DFT results

crystal & system & functional & remark & result \\
\hline
gaseous triethoxoaluminium (Al(OEt)3) & O atom (bonded to C and Al; one of 3 alike), molecule in isolation & PBEsol ΔSCF on r2SCAN+rVV10 geometries & its lab check passed, but lacked some of these elements & O 1s BE (vs. E_vac, one-point calibration to experiment) 537.33 eV; O 1s chemical shift referenced to the oxygen atom bonded to 2 H in the free H2O molecule -2.57 eV \\
CH3-functionalized a-SiO2 with 4.1 Si-CH3 sites per nm² & surface O atom (bonded to 2 Si, and to Ta of the adsorbate; 0.9 Å below the adsorbate-free surface's top heavy atom) beside intact adsorbed TaCl5, coverage 0.69 × 10¹⁴ cm⁻² & r2SCAN ΔSCF on r2SCAN+rVV10 geometries & its lab check passed, but had no case like this; one small patch, and a learned potential made the glass & O 1s BE (vs. E_vac of the adsorbate-free surface, one-point calibration to experiment) 537.77 eV; EB(O 1s) − EB(substrate O 1s) 0.43 eV; initial-state contribution to the O 1s core-level shift relative to the substrate peak 0.81 eV; final-state term of ΔEB(O 1s) relative to the substrate peak -0.38 eV \\
AlN(10-10) with coadsorbed OH and H, one on each first-layer Al and N atom, respectively & surface O atom (bonded to H and Al; accepting an H bond from N; level with the surface's top heavy atom; one of 6 alike) & PBEsol ΔSCF on r2SCAN+rVV10 geometries & its lab check passed, but had no case like this; the surface is metastable, as it has a lower form & O 1s BE (vs. E_vac, one-point calibration to experiment) 536.41 eV \\
Ge(100)-(2×1), with one OH and one H on each dimer, and every OH on the same side of the row & surface O atom (bonded to H and Ge, and to Mo of the adsorbate; level with the adsorbate-free surface's top heavy atom) beside the adsorbed product of the step O-H* + MoO2Cl2 → O-MoO2Cl* + HCl, coverage 0.78 per nm² & HSE06 ΔSCF on r2SCAN+rVV10 geometries & its lab check passed, but had no case like this; the product may have lower forms & O 1s BE (vs. E_vac of the adsorbate-free surface, one-point calibration to experiment) 536.39 eV \\
(0001) face of ruthenium with 25% of its hcp hollows filled by oxygen in a 2×2 superstructure & O atom (in C5O5W; bonded to C, and to Ru of the surface; one of 2 alike) of reacted W(CO)6 (split into C5O5W (on Ru) and CO (on Ru)), coverage 0.99 × 10¹⁴ cm⁻² & PBEsol ΔSCF on r2SCAN+rVV10 geometries & its lab check passed, but had no case like this; other products may be lower & O 1s core-level binding energy relative to EF (calibrated against one experimental peak) 531.47 eV \\
bare (111) face of Cu2O & surface O atom (bonded to 3 Cu, and to Hf of the adsorbate; 0.3 Å above the adsorbate-free surface's top heavy atom; one of 2 alike) beside the adsorbed product of the step HfCl4 → HfCl3* + Cl*, coverage 0.81 × 10¹⁴ cm⁻² & PBEsol ΔSCF on r2SCAN+rVV10 geometries & its lab check passed, but had no case like this; another termination may be more stable; the surface is metastable, as it has a lower form; the product may have lower forms; less sure, as electrons probably drifted into a level that the hole pulls down & O 1s BE (vs. E_vac of the adsorbate-free surface, one-point calibration to experiment) 535.84 eV; EB(O 1s) − EB(substrate O 1s) -0.17 eV \\
HfO2(-111) (monoclinic, hydroxylated, 2.3 terminal OH nm⁻² + 2.3 bridging OH nm⁻²) & surface O atom (bonded to Hf, and to Hf of the adsorbate; accepting an H bond from O; level with the adsorbate-free surface's top heavy atom) beside the adsorbed product of the step O-Hf(C5H5)(NMe2)2* + O3 → O-Hf(C5H5)(NMe2)(NMeCH2-OOOH)* (earlier: HfCp(NMe2)3 binds at O-H and loses NMe2 as HNMe2), coverage 0.76 × 10¹⁴ cm⁻² & HSE06 ΔSCF on r2SCAN+rVV10 geometries & its lab check passed, but had no case like this; the product may have lower forms & O 1s BE (vs. E_vac of the adsorbate-free surface, one-point calibration to experiment) 534.70 eV; EB(O 1s) − EB(substrate O 1s) -0.50 eV \\
amorphous Al2O3 with 7.2 OH groups/nm² & surface O atom (bonded to H and Al, and to Hf of the adsorbate; 0.5 Å below the adsorbate-free surface's top heavy atom) beside reacted Hf(NEtMe)4 (turned into C12H33HfN4 (with H from the slab, on O)), coverage 0.45 × 10¹⁴ cm⁻² & r2SCAN ΔSCF on r2SCAN+rVV10 geometries & its lab check passed, but had no case like this; one small patch, and a learned potential made the glass; the surface is metastable, as it has a lower form; other products may be lower & O 1s BE (vs. E_vac of the adsorbate-free surface, one-point calibration to experiment) 537.03 eV; EB(O 1s) − EB(substrate O 1s) 1.00 eV; initial-state contribution to the O 1s core-level shift relative to the substrate peak 0.74 eV; final-state term of ΔEB(O 1s) relative to the substrate peak 0.26 eV \\
OH-terminated anatase TiO2(001) (4.7 terminal OH nm⁻²) & surface O atom (bonded to 2 Ti, and to Ti of the adsorbate; 0.9 Å below the adsorbate-free surface's top heavy atom) beside the adsorbed product of the step O-H* + TiCl4 → O-TiCl3* + HCl, coverage 0.78 × 10¹⁴ cm⁻² & PBEsol ΔSCF on r2SCAN+rVV10 geometries & its lab check passed, but had no case like this; the real surface's full reconstruction is left out; the product may have lower forms & O 1s BE (vs. E_vac of the adsorbate-free surface, one-point calibration to experiment) 535.73 eV; EB(O 1s) − EB(substrate O 1s) 0.05 eV \\
bare NiSi(010), in the setting Pnma, whose b is the shortest axis & O atom (bonded to N, and to Si of the surface) of intact adsorbed N2O, coverage 0.89 per nm² & PBEsol ΔSCF on r2SCAN+rVV10 geometries & its lab check passed, but had no case like this; the thin slab distorts; the surface is metastable, as it has a lower form; at best metastable, as a reacted form is lower; a bond of the surface opens & O 1s core-level binding energy relative to EF (calibrated against one experimental peak) 531.24 eV \\
monoclinic HfO2(010) between Pt(111) electrodes & mean line of the regular O atoms 3 to 5.5 Å from the metal in the monoclinic HfO2(010) in a stack & PBEsol ΔSCF on r2SCAN geometries & one small model of the interface; the oxide's binding energies are probably too high & O 1s core-level binding energy referenced to EF and calibrated against one experimental peak 530.38 eV \\
orthorhombic Hf0.5Zr0.5O2 between W(001) electrodes & O atom (bonded to 2 Hf at 2.03 to 2.08 Å and 1 W at 2.04 Å; 2.1 Å into the orthorhombic Hf0.5Zr0.5O2 from the electrode's outer plane that the polarization points towards) in a stack & LAK ΔSCF on r2SCAN geometries & atoms' shifts narrowly missed their lab check; one small model of the interface; the oxide's binding energies are probably too high & O 1s core-level binding energy referenced to EF and calibrated against one experimental peak 530.84 eV \\
pair of W(110) electrodes separated by amorphous Al2O3 & O atom (bonded to 3 Al at 1.78 to 1.88 Å; 5.2 Å into the amorphous Al2O3 from the electrode's outer plane) in a stack & PBEsol ΔSCF on r2SCAN geometries & atoms' shifts narrowly missed their lab check; one small model of the interface; the stack has a lower, rebuilt form; the oxide's binding energies are probably too high & O 1s core-level binding energy referenced to EF and calibrated against one experimental peak 532.55 eV \\
β-Si3N4(0001) (6.0 NH2/nm², 6.0 NH/nm²) & O atom (in O2; bonded to O) of reacted O3 (split into O2 (on Si) and H2NO (with NH2 from the slab, with no bond to the surface)), coverage 0.67 × 10¹⁴ cm⁻² & PBEsol ΔSCF on r2SCAN+rVV10 geometries & its lab check passed, but had no case like this; other products may be lower; less sure, as electrons probably drifted into a level that the hole pulls down & O 1s BE (vs. E_vac of the adsorbate-free surface, one-point calibration to experiment) 535.95 eV \\
hydroxylated β-Ga2O3(010), with 5.8 terminal OH and 5.8 bridging OH per nm² & surface O atom (bonded to H and 2 Ga; donating an H bond to O; 1.7 Å below the surface's top heavy atom; one of 8 alike) & HSE06 ΔSCF on r2SCAN+rVV10 geometries & its lab check passed, but had no case like this & O 1s BE (vs. E_vac, one-point calibration to experiment) 536.93 eV; EB(O 1s) − EB(substrate O 1s) 1.17 eV \\
amorphous InGaZnO4 with 6.9 OH per nm² & surface O atom (bonded to 2 Zn, and to Al of the adsorbate; 0.1 Å below the adsorbate-free surface's top heavy atom) beside the adsorbed product of the step O-AlMeCl* + H2O → O-AlCl(OH)* + CH4 (earlier: AlMe2Cl monomer binds at O-H and loses Me as CH4), coverage 0.86 per nm² & HSE06 ΔSCF on r2SCAN+rVV10 geometries & its lab check passed, but had no case like this; one small patch, and a learned potential made the glass; the surface is metastable, as it has a lower form; the product may have lower forms & O 1s BE (vs. E_vac of the adsorbate-free surface, one-point calibration to experiment) 535.03 eV; EB(O 1s) − EB(substrate O 1s) 0.50 eV \\
clean W(110) & O atom (bonded to H and C, and to W of the surface; donating an H bond to O) of intact adsorbed hexafluoroacetylacetone (enol), coverage 0.88 × 10¹⁴ cm⁻² & r2SCAN ΔSCF on r2SCAN+rVV10 geometries & its lab check passed, but had no case like this & O 1s core-level binding energy relative to EF (calibrated against one experimental peak) 532.81 eV \\
SiO2 on the polar faces of 4H-SiC (model 2) & mean line of the regular O atoms inside the amorphous SiO2 in a stack & PBEsol ΔSCF on HSE06 geometries & one small model of the interface & O 1s XPS peak position in binding energy (4H-SiC VBM at zero, calibrated to one measured peak) 531.71 eV \\
bare (110) face of RuAl & O atom (bonded to C, and to Al of the surface; accepting an H bond from O) of intact adsorbed acetylacetone (enol), coverage 1.00 × 10¹⁴ cm⁻² & r2SCAN ΔSCF on r2SCAN+rVV10 geometries & its lab check passed, but had no case like this & O 1s core-level binding energy relative to EF (calibrated against one experimental peak) 530.94 eV \\
0.5 ML O(3-fold hollow)/Mo(110)-(2×1) & O atom (in O4Ru; bonded to Ru, and to 2 Mo of the surface) of reacted RuO4 (split into O3Ru (on Mo) and O (on Mo)), coverage 0.89 × 10¹⁴ cm⁻² & PBEsol ΔSCF on r2SCAN+rVV10 geometries & its lab check passed, but had no case like this; other products may be lower & O 1s core-level binding energy relative to EF (calibrated against one experimental peak) 530.43 eV \\
H-terminated Si(111) (one H per top-layer Si atom) & O atom (in ClMoO2; bonded to Mo; one of 2 alike) of the adsorbed product of the step Si-H* + MoO2Cl2 → Si-MoO2Cl* + HCl, coverage 0.87 × 10¹⁴ cm⁻² & r2SCAN ΔSCF on r2SCAN+rVV10 geometries & its lab check passed, but had no case like this; the product may have lower forms; less sure, as electrons probably drifted into a level that the hole pulls down & O 1s BE (vs. E_vac of the adsorbate-free surface, one-point calibration to experiment) 535.26 eV \\
hydroxylated monoclinic ZrO2(-111), with 4.5 bridging OH per nm² & surface O atom (bonded to 3 Zr, and to Zr of the adsorbate; 0.8 Å below the adsorbate-free surface's top heavy atom) beside the adsorbed product of the step O-H* + ZrCp(NMe2)3 → O-Zr(C5H5)(NMe2)2* + HNMe2, coverage 0.75 per nm² & PBEsol ΔSCF on r2SCAN+rVV10 geometries & its lab check passed, but had no case like this; the product may have lower forms & O 1s BE (vs. E_vac of the adsorbate-free surface, one-point calibration to experiment) 534.77 eV; EB(O 1s) − EB(substrate O 1s) -0.06 eV \\
clean Cu(111) & O atom (bonded to H and C, and to Cu of the surface; donating an H bond to O) of intact adsorbed hexafluoroacetylacetone (enol), coverage 1.14 × 10¹⁴ cm⁻² & PBEsol ΔSCF on r2SCAN+rVV10 geometries & its lab check passed, but had no case like this & O 1s core-level binding energy relative to EF (calibrated against one experimental peak) 532.38 eV \\
clean In2O3(111) (bixbyite, space group Ia-3) & surface O atom (bonded to 2 In, and to Hf of the adsorbate; 0.3 Å above the adsorbate-free surface's top heavy atom) beside the adsorbed product of the step HfCl4 → HfCl3* + Cl*, coverage 0.56 × 10¹⁴ cm⁻² & r2SCAN ΔSCF on r2SCAN+rVV10 geometries & its lab check passed, but had no case like this; the product may have lower forms & O 1s BE (vs. E_vac of the adsorbate-free surface, one-point calibration to experiment) 534.97 eV; EB(O 1s) − EB(substrate O 1s) 0.03 eV; initial-state contribution to the O 1s core-level shift relative to the substrate peak -0.19 eV; final-state term of ΔEB(O 1s) relative to the substrate peak 0.22 eV \\